Calculated properties

| Formula | Space group | Method | Result |
|---|---|---|---|
| MnGe | P63/mmc, hexagonal | DFT-r2SCAN | ħω_p (intraband, unscreened) 5.66 eV; minimum Drude plasma frequency over polarization directions 5.07 eV; energy of the lowest-lying plasmon 17.71 eV; absorptance averaged over the solar spectrum in the opaque limit 42 %; fraction of daylight transmitted by a 10-nm-thick film 26 %; spectral extent of optical hyperbolicity 0.00 eV |
| ordered W0.5Mo0.5 | P21/m, monoclinic | DFT-r2SCAN | ħω_p (intraband, unscreened) 7.82 eV; minimum Drude plasma frequency over polarization directions 7.73 eV; energy of the lowest-lying plasmon 10.84 eV; absorptance averaged over the solar spectrum in the opaque limit 36 %; fraction of daylight transmitted by a 10-nm-thick film 15 %; spectral extent of optical hyperbolicity 0.00 eV |
| BaCoAl6 | P4/mmm, tetragonal | DFT-r2SCAN | ħω_p (intraband, unscreened) 4.47 eV; minimum Drude plasma frequency over polarization directions 3.25 eV; energy of the lowest-lying plasmon 12.94 eV; absorptance averaged over the solar spectrum in the opaque limit 41 %; fraction of daylight transmitted by a 10-nm-thick film 22 %; spectral extent of optical hyperbolicity 0.00 eV |
| Ti5Sn3N | P63/mcm, hexagonal | DFT-r2SCAN | ħω_p (intraband, unscreened) 2.27 eV; minimum Drude plasma frequency over polarization directions 1.91 eV; energy of the lowest-lying plasmon 15.71 eV; absorptance averaged over the solar spectrum in the opaque limit 48 %; fraction of daylight transmitted by a 10-nm-thick film 26 %; spectral extent of optical hyperbolicity 0.00 eV |
| TiTaVRh | P4mm, tetragonal | DFT-r2SCAN | ħω_p (intraband, unscreened) 3.41 eV; minimum Drude plasma frequency over polarization directions 2.15 eV; energy of the lowest-lying plasmon 10.55 eV; −Re(ε)/Im(ε) at a wavelength of 633 nm 0.03; absorptance averaged over the solar spectrum in the opaque limit 38 %; fraction of daylight transmitted by a 10-nm-thick film 20 % |
| Y2InBi | Cmcm | r2SCAN+rVV10 | ħω_p (intraband, unscreened) 2.34 eV; minimum Drude plasma frequency over polarization directions 1.44 eV; energy of the lowest-lying plasmon 12.99 eV; absorptance averaged over the solar spectrum in the opaque limit 56 %; fraction of daylight transmitted by a 10-nm-thick film 31 %; spectral extent of optical hyperbolicity 0.00 eV |
| Zr4C2SbTe | P-6m2, hexagonal | DFT-r2SCAN | ħω_p (intraband, unscreened) 3.70 eV; minimum Drude plasma frequency over polarization directions 2.76 eV; energy of the lowest-lying plasmon 18.35 eV; −Re(ε)/Im(ε) at a wavelength of 633 nm 0.12; absorptance averaged over the solar spectrum in the opaque limit 47 %; fraction of daylight transmitted by a 10-nm-thick film 36 % |
| Sc4Ag2ZnIn | R-3m, rhombohedral | DFT-r2SCAN | ħω_p (intraband, unscreened) 3.89 eV; energy of the lowest-lying plasmon 12.24 eV; absorptance averaged over the solar spectrum in the opaque limit 49 %; fraction of daylight transmitted by a 10-nm-thick film 35 %; spectral extent of optical hyperbolicity 0.00 eV; average interband ε₂ between 800 and 2500 nm 13 |